Computed values

Compound & System & Functional & Remark & Result \\
\hline
gaseous HfClF3 & - & ωB97X-D3(BJ) & - & dipole moment μ 0.05 D \\
gaseous [ZnCl(OH)]2 & - & PBE0-D3(BJ) & - & electric dipole moment 0.01 D; HOMO energy level -8.47 eV; calculated E$_{gap}$ (HOMO-LUMO) 6.77 eV; ZPE 80.0 kJ mol⁻¹; S° at T = 298 K 410 J/(mol K); strongest IR band position (harmonic) 522 cm-1 \\
gaseous WHF5 & - & PBE0-D3(BJ) & - & electric dipole moment 0.64 D; HOMO energy level -10.31 eV; calculated E$_{gap}$ (HOMO-LUMO) 6.16 eV; ZPE 54.7 kJ mol⁻¹; S° at T = 298 K 357 J/(mol K); strongest IR band position (harmonic) 705 cm-1 \\
gaseous RuCl & - & PBE0-D3(BJ) & spin-orbit coupling is treated only roughly & electric dipole moment 4.83 D; HOMO energy level -6.01 eV; calculated E$_{gap}$ (HOMO-LUMO) 3.17 eV; ZPE 2.1 kJ mol⁻¹; S° at T = 298 K 251 J/(mol K); strongest IR band position (harmonic) 357 cm-1 \\
gaseous W(C9H12)(CO)3 (C9H12 has SMILES [CH2-]CCC[c-]1cccc1) & from the crystal with space group P21/c, 4 formula units per primitive cell & rev-vdW-DF2 & - & dipole moment μ 5.36 D; average W–C bond length 2.234 Å \\
pair of neutral Br and Xe atoms in vacuum & lowest electronic state found, positive if the Xe end is positive & scalar-relativistic r²SCAN & - & dipole moment with the atoms 0.3 Å apart -2.49 D; dipole moment with the atoms 0.35 Å apart -1.29 D; dipole moment with the atoms 0.4 Å apart -1.51 D; dipole moment with the atoms 0.45 Å apart -2.38 D; dipole moment with the atoms 0.5 Å apart -1.01 D; dipole moment with the atoms 0.6 Å apart -0.69 D \\
gaseous InI3, the monomer of In2I6 & from the crystal with space group P21/c, 2 formula units per primitive cell, hypothetical packing copied from the Ga analogue & rev-vdW-DF2 & - & dipole moment μ 0.01 D; lowest harmonic vibrational frequency 43 cm-1 \\
gaseous Ir(thd)(cod) & cod: 1,5-cyclooctadiene, thd: 2,2,6,6-tetramethyl-3,5-heptanedionato & PBE0-D3(BJ) & - & electric dipole moment 1.79 D; HOMO energy level -5.59 eV; calculated E$_{gap}$ (HOMO-LUMO) 4.32 eV; ZPE 1225.9 kJ mol⁻¹; S° at T = 298 K 659 J/(mol K); strongest IR band position (harmonic) 1618 cm-1 \\
gaseous Be2B4H16, the dimer of Be(BH4)2 & from the crystal with space group I41cd, 8 formula units per primitive cell & rev-vdW-DF2 & - & dipole moment μ 1.78 D; lowest harmonic vibrational frequency 70 cm-1 \\
an isolated pair of neutral Cd and I atoms & lowest electronic state found, positive if the I end is positive & scalar-relativistic r²SCAN & - & dipole moment with the atoms 1.4 Å apart 0.78 D; dipole moment with the atoms 1.5 Å apart 0.59 D; dipole moment with the atoms 1.6 Å apart 0.43 D; dipole moment with the atoms 1.8 Å apart 0.08 D; dipole moment with the atoms 2 Å apart -0.38 D; dipole moment with the atoms 2.2 Å apart -1.00 D \\
gaseous P(OtBu)3 & - & PBE0-D3(BJ) & - & electric dipole moment 0.92 D; HOMO energy level -6.36 eV; calculated E$_{gap}$ (HOMO-LUMO) 6.16 eV; ZPE 998.6 kJ mol⁻¹; S° at T = 298 K 609 J/(mol K); strongest IR band position (harmonic) 992 cm-1 \\
gaseous BHCl & name: chlorohydridoboron & ωB97M-V without VV10//ωB97X-D3(BJ) & - & μ 0.50 D \\
pair of neutral As and Pd atoms in vacuum & lowest electronic state found, positive if the Pd end is positive & scalar-relativistic r²SCAN & - & dipole moment with the atoms 2.2 Å apart 2.08 D \\
gaseous AsH2(SiMe3) & - & PBE0-D3(BJ) & - & electric dipole moment 1.49 D; HOMO energy level -6.94 eV; calculated E$_{gap}$ (HOMO-LUMO) 6.55 eV; ZPE 332.6 kJ mol⁻¹; S° at T = 298 K 404 J/(mol K); strongest IR band position (harmonic) 862 cm-1 \\
gaseous Hf(NHSi(NH2)3)(CH3O)(MeCp)2 & - & ωB97X-D3(BJ) & - & dipole moment μ 1.34 D \\
gaseous GaO(OH) & name: hydroxooxogallium & ωB97M-V without VV10//ωB97X-D3(BJ) & - & μ 4.51 D \\